First-principles data

At the HSE06-D3(BJ)//r2SCAN+rVV10 with a CCSD(T) cluster correction level, the etch step (*Si)(*SiH)2Si(OCH3) + H2O(g) → (*Si)(*SiH)Si(OCH3)(OH) + *SiH2 (H2O breaking the Si-Si chain bond) on Si(110):H (1 H per top Si) (1.25 nm² cell) (remark: not checked against measurements) shows an adsorption energy E_ads before reaction (negative = exothermic) of -0.17 eV and a reaction energy ΔEr (product relative to isolated reactants) of 0.33 eV.
At the r2SCAN+rVV10 level, the etch step (*Ge)2(*GeH)Ge• + PF5(g) → (*Ge)2(*GeH)GeF + PF4(g) (the dangling bond taking F from PF5) on H-terminated Ge(100)-(2×1) (one H per dimer atom) (1.28 nm² cell) (remark: not checked against measurements; a state is metallic, and so sensitive to the k-mesh) shows an adsorption energy E_ads before reaction (negative = exothermic) of -0.46 eV.
At the HSE06-D3(BJ)//r2SCAN+rVV10 level, the reaction C2H2(g) → C2H2* (addition to dangling bonds; one C atom bonds to each site) at the two atoms of one dimer (bare C and bare C) on diamond(001)-2×1 with the rest of the surface covered by H (1.01 nm² cell) (remark: not checked against measurements) shows an E_ads before reaction (negative = bound) of -0.26 eV and a ΔE_rxn from the separated reactants to the product of -3.99 eV.
At the rev-vdW-DF2//r2SCAN+rVV10 level, the reaction O-Sn(NMe2)2(OH)* + H2O → O-Sn(NMe2)(OH)2* + HNMe2 (co-reactant's ligand exchange; following O-H* + Sn(NMe2)4 → O-Sn(NMe2)3* + HNMe2 and then O-Sn(NMe2)3* + H2O → O-Sn(NMe2)2(OH)* + HNMe2; the grafted Sn is bonded to one O of the surface) on low-cristobalite SiO2(101) carrying 4.9 single (Q³) SiOH groups per 100 Å² (1.63 nm² cell) (remark: not checked against measurements) shows an adsorption energy E_ads of the reactant (negative = exothermic) of -0.79 eV, a reaction energy with reactants and products at infinite separation of -0.15 eV, an energy of the adsorbed products relative to the separated reactants, prior to desorption of -1.27 eV and a desorption energy of the gaseous byproduct of 1.12 eV.
According to HSE06-D3(BJ)//r2SCAN+rVV10, the etch step PF3(g) → F (on 1 Ga) + PF2 (on 1 As) (PF3 breaking its P-F bond) on GaAs(110) (clean surface) (1.35 nm² cell) (remark: not checked against measurements) has an adsorption energy E_ads before reaction (negative = exothermic) of -0.57 eV and a reaction energy ΔEr (product relative to isolated reactants) of -0.13 eV.
At the ωB97M-V//r2SCAN+rVV10 level, the ligand transfer O* + PCl3 → O-PCl2* + Cl*, which hands Cl to a top Mg atom (originally bonded to 5 O) on unpassivated MgO(100) surface (1.41 nm² cell) (remark: not checked against measurements) shows an E_ads before reaction (negative = bound) of -1.54 eV and a ΔE from the separated reactants to the product of -1.11 eV.
According to HSE06-D3(BJ)//r2SCAN+rVV10, the etch step (*Ge)(*Si)(*SiH)GeH + H2O(g) → (*Ge)(*Si)GeH(OH) + *SiH2 (H2O breaking the Ge-Si dimer bond) on H-terminated Si0.5Ge0.5(100)-(2×1) with one H per dimer atom (at the Ge that starts bonded to H at 1.54, Si at 2.40, Si at 2.46 and Ge at 2.44 Å, whose 2.46 Å bond breaks, 1.22 nm² cell) (remark: not checked against measurements; one random arrangement of the alloy) has an adsorption energy E_ads before reaction (negative = exothermic) of -0.23 eV and a reaction energy ΔEr (product relative to isolated reactants) of 0.02 eV.
At the HSE06-D3(BJ)//r2SCAN+rVV10 level, the reaction O-H* + InMe2(dmp) → O-InMe(dmp)* + CH4 (first ligand exchange; dmp = 3-dimethylaminopropyl) on a-InGaZnO4 (6.9 OH/nm²) (1.16 nm² cell) (remark: not checked against measurements; a bond of the adsorbed molecule has already changed; includes a rearrangement of the surface; one patch of a glass that a learned potential made) shows an adsorption energy E_ads of the reactant (negative = exothermic) of -1.38 eV.
At the r2SCAN+rVV10 level, the reaction AsH3(g) → AsH2* + H* (dissociative adsorption; AsH2 goes to the In atom and H to the P atom) at two bonded surface atoms (bare In and bare P) on clean InP(111)A-2×2 (1.80 nm² cell) (remark: not checked against measurements) shows an E_ads before reaction (negative = bound) of -0.39 eV and a ΔE_rxn from the separated reactants to the product of -0.86 eV.
According to RPBE//r2SCAN+rVV10, the reaction C2H4(g) → C2H4* (addition to dangling bonds; one C atom bonds to the bare site) at a bare Si atom on otherwise H-terminated 3C-SiC(001)-(2×1) surface (a neighbouring Si bears H, 1.52 nm² cell) (remark: not checked against measurements) has an E_ads before reaction (negative = bound) of 0.13 eV and a ΔE_rxn from the separated reactants to the product of -0.09 eV.
At the RPBE//r2SCAN+rVV10 level, the ligand transfer F* + HBr → Br* + HF, which hands Br to a top In atom (originally bonded to 6 F) on (01-12) InF3 (1.17 nm² cell) (remark: not checked against measurements) shows an E_ads before reaction (negative = bound) of 0.12 eV, a ΔE (separated reactants → separated products) of -0.37 eV, a ΔE_rxn (separated reactants → adsorbed products, before desorption) of -0.67 eV and a desorption energy of the product molecule of 0.30 eV.
At the HSE06-D3(BJ)//r2SCAN+rVV10 level, the etch step (*NH)2(*O)SiF + HF(g) → (*NH)(*O)SiF2 + *NH2 (HF breaking the Si-N back bond) on amorphous Si2N2O with 1.7 NH2, 3.4 OH and 3.4 NH per nm² (at the Si that starts bonded to F at 1.59, O at 1.64, N at 1.69 and N at 1.71 Å, whose 1.71 Å bond breaks, 1.18 nm² cell) (remark: not checked against measurements; one patch of a glass that a learned potential made; one site of one small amorphous model; the surface is metastable, as it has a lower form) shows an adsorption energy E_ads before reaction (negative = exothermic) of -0.91 eV.
At the ωB97M-V//r2SCAN+rVV10 level, the etch step Br2(g) → Br (on 1 Hf and 1 O) + Br (on 2 Hf), with the surface's Hf-O formed, and Hf-O parted (Br2 breaking its Br-Br bond) on unmodified (001) face of monoclinic-phase HfO2 (1.06 nm² cell) (remark: not checked against measurements; the surface is metastable, as it has a lower form) shows an E_ads before reaction (negative = bound) of -1.16 eV and a ΔE from the separated reactants to the product of -1.54 eV.
At the HSE06-D3(BJ)//r2SCAN+rVV10 level, the ligand transfer O* + Hacnac → O-H* + acnac* (acnac = 4-iminopent-2-en-2-olate), which hands acnac to a top Al atom (originally bonded to 3 O) on adsorbate-free α-Al2O3(0001) (1.37 nm² cell) (remark: not checked against measurements) shows an E_ads before reaction (negative = bound) of -2.68 eV, a ΔE from the separated reactants to the product of -2.96 eV and a reaction energy from the separated reactants to the product, in the surface's lowest form found of -3.21 eV.
At the rev-vdW-DF2//r2SCAN+rVV10 level, the reaction SiCl4 → SiCl3* + Cl* (dissociative adsorption) on bare Cu(111) (0.88 nm² cell) (remark: not checked against measurements) shows an E_ads before reaction (negative = bound) of -0.35 eV and a ΔE_rxn from the separated reactants to the product of -1.03 eV.
At the RPBE//r2SCAN+rVV10 level, the reaction SiH3Cl(g) → SiH3* + Cl* (dissociative adsorption; SiH3 goes to the Ge atom and Cl to the Sn atom) at the two atoms of one dimer (bare Ge and bare Sn) on Ge(001)-(2×1):H surface, apart from the reacting sites (2.56 nm² cell) (remark: not checked against measurements) shows an E_ads before reaction (negative = bound) of 0.27 eV and a ΔE_rxn from the separated reactants to the product of -0.71 eV.